Computed values

[rev-vdW-DF2//r2SCAN+rVV10] S-substituted monoclinic ZrO2(-111) (6.8 O/nm² replaced, initially bare surface), reaction O(surface) + 1/2 S2(g) → S(surface) + 1/2 O2(g), 1.33 nm² cell (remark: not checked against measurements): mean reaction energy between zero coverage and this coverage = 1.93 eV
[LAK on r2SCAN geometries] amorphous form of InGaZnO4, Zn atom (bonded to 4 O; 3.58 Å from the defect) at an O vacancy (charge +2; the missing O was bonded to 2 In, 1 Ga and 1 Zn; nearest metals Ga at 2.2 Å, Zn at 2.4 Å, In at 2.4 Å, In at 3.0 Å and Zn at 3.4 Å) (remark: such values missed their lab check; a learned potential made the glass): zinc-67 quadrupolar coupling C_Q = -19.6 MHz
[DFT-PBEsol] polar orthorhombic (Pca21) Hf0.5Zr0.5O2 with Gd on 12.5% of the cation sites, Ge on 6.25% of the cation sites and compensating vacancies on 3.12% of the O sites, stress-free, one quasi-random Hf13Zr13Gd4Ge2O62 cell: ⟨ε^S⟩, static relative permittivity = 25.0, static dielectric constant for E ∥ a (long axis), clamped cell = 22.1, ε22(0), electronic plus ionic, at fixed strain = 26.1, static k value along the polar c axis at fixed strain = 26.7
[LAK on r2SCAN geometries] amorphous oxide with a metal composition of In:Ga:Zn = 4:2:3, O atom (bonded to 1 In, 1 Ga and 2 Zn; 2.86 Å from the defect) at an O vacancy holding two H (charge 0; as two H on metals; the missing O was bonded to 3 In; nearest metals In at 2.0 Å, In at 2.2 Å, In at 2.3 Å, Ga at 3.0 Å and Zn at 3.1 Å) (remark: such values missed their lab check; a learned potential made the glass): ¹⁷O QCC (C_Q) = 2.21 MHz
[DFT-r2SCAN] amorphous oxide with a metal composition of In:Ga:Zn = 2:1:1, Zn atom (neighbours O at 1.92 and 1.93 Å; H at 1.64 and 1.65 Å; nearest metal In at 2.85 Å; 1.54 Å from the defect) at an O vacancy holding two H (charge 0; as two H on metals; the missing O was bonded to 1 In, 1 Ga and 1 Zn; nearest metals Zn at 1.5 Å, Ga at 2.0 Å, In at 2.2 Å, Ga at 2.8 Å and Zn at 3.7 Å) (remark: such values missed their lab check; a learned potential made the glass; the sign means little, as η is near 1): zinc-67 quadrupolar coupling C_Q = 20.3 MHz, EFG tensor asymmetry = 0.99
[rev-vdW-DF2] Cu(111) with adsorbed CH3NC(CH3)NCH: shortest adsorbate-to-substrate C–Cu bond distance = 1.94 Å, shortest adsorbate-to-substrate N–Cu bond distance = 2.02 Å, longest C-N bond length in the adsorbate = 1.46 Å, d_C–C of the adsorbed species = 1.50 Å
[DFT-HSE06] interstitial O in amorphous In-Ga oxide (In:Ga = 1:5), at a site where it rests at charge 0 as a peroxide ion, with O bonded to Ga at 1.89 Å, In at 2.19 Å, and O bonded to Ga at 1.92 Å, Ga at 1.99 Å (remark: a learned potential made the glass; not checked against measurements, and a related check on crystals missed; the RPA puts such levels lower in energy; one site in one model): E_CBM - E(0/2-) = 1.48 eV
[B2GP-PLYP-D3(BJ)//ωB97X-D3(BJ)] SiF → Si + F (gas phase) (remark: not checked against measurements): dissociation energy at 0 K = 6.04 eV
[DFT-r2SCAN] cubic Ir (Fm-3m, cubic), in tension along [100], other stresses relaxed (remark: past the first instability in r2SCAN): transverse strain ε⊥ orthogonal to [010] and the load under an applied tensile strain of 27.5% = -5.5 %, transverse strain ε⊥ orthogonal to [010] and the load under an applied tensile strain of 30% = -5.8 %
[r2SCAN + Boltzmann transport] CaCu5 (P6/mmm) (remark: this method missed its lab check): electron mean free path in the a direction at 295 K, as the ρλ product over the electron-phonon resistivity = 17.1 nm, electron mean free path λ along c at 295 K, from the ρλ product and the phonon-limited resistivity = 17.5 nm, electron mean free path along [100], weighted by contribution to the current, at 295 K = 19.3 nm, electron mean free path along [001], weighted by contribution to the current, at 295 K = 17.8 nm
[DFT-PBEsol] ZnO in the B4 (wurtzite) structure, stress-free, lowest unconstrained path found for polarization reversal in 48 formula units (remark: not checked against measurements): ferroelectric switching barrier = 59.8 meV per formula unit
[transition-state theory on rev-vdW-DF2//r2SCAN+rVV10] α-cristobalite SiO2(101) with 4.9 single silanols per nm², reaction O-Hf(NEt2)3* + NH3 → O-Hf(NH2)(NEt2)2* + HNEt2 (co-reactant's ligand exchange; following O-H* + Hf(NEt2)4 → O-Hf(NEt2)3* + HNEt2; the grafted Hf is bonded to one O and one OH of the surface), 1.63 nm² cell (remark: r2SCAN+rVV10 missed its lab check on barriers; a higher saddle may lie on the way; a lower path may exist): common logarithm of the barrier-crossing frequency per free site, in s⁻¹, from the gas at 1 Torr and 100 °C = -3.8, common logarithm of the barrier-crossing frequency per free site, in s⁻¹, from the gas at 1 Torr and 200 °C = -2.6, common logarithm of the barrier-crossing frequency per free site, in s⁻¹, from the gas at 1 Torr and 300 °C = -1.8, common logarithm of the barrier-crossing frequency per free site, in s⁻¹, from the gas at 1 Torr and 400 °C = -1.2, base-10 logarithm of the rate constant (s⁻¹) at 100 °C, with the adsorbed state as the initial state = -0.9, base-10 logarithm of the rate constant (s⁻¹) at 200 °C, with the adsorbed state as the initial state = 2.0
[CCSD(T)//ωB97X-D3(BJ)] neutral loss of CO on electron ionization of gaseous Ir(CO)3 (products: Ir(CO)2⁺ + CO + 2 e⁻) (remark: not checked against measurements; a ground state's spin is unsure): 0 K thermochemical threshold energy = 9.76 eV
[HSE06 (partly with r2SCAN force constants) + T-matrix and Boltzmann transport] zinc-blende GaP (F-43m, cubic), substitutional arsenic on the gallium site (AsGa), neutral, 1e20 defects/cm³, 300 K, relaxation-time approximation (remark: the same calculation in r2SCAN missed its lab check; from a small supercell, whose images affect the defect strongly; the force constants are rough): 50% accumulation frequency of the lattice thermal conductivity = 2.3 THz, phonon mean free path at 50% cumulative thermal conductivity = 110 nm
[r2SCAN ΔSCF on r2SCAN+rVV10 geometries] bare Rh(111) surface, F atom (bonded to N; one of 3 alike) of intact adsorbed NF3, coverage 1.01 per nm² (remark: not checked against measurements; at best metastable, as a reacted form is lower): F 1s core-electron binding energy shift (ΔCEBE) relative to F bound to N in an isolated NF3 molecule once the adsorbate-free substrate's work function is added = -4.11 eV, F 1s XPS shift due to initial-state effects, relative to N-bound F in NF3 vapor, after adding the work function of the surface without adsorbate = 0.32 eV, F 1s final-state shift (screening part only) vs. N-bonded F in NF3(g), after adding the adsorbate-free surface work function = -4.43 eV
[rev-vdW-DF2//r2SCAN+rVV10] Si(111), with one H on each top Si atom, etch step (*Si)GeH3 + HCl(g) → *SiH + GeH3Cl(g) (HCl breaking the last Ge-Si back bond), 1.15 nm² cell (remark: not checked against measurements): energy of adsorption before the reaction step (negative if bound) = -0.14 eV, energy of the separated products relative to the separated reactants = -0.17 eV, ΔE_rxn (separated reactants → adsorbed products, before desorption) = -0.32 eV, desorption energy of the volatile product = 0.16 eV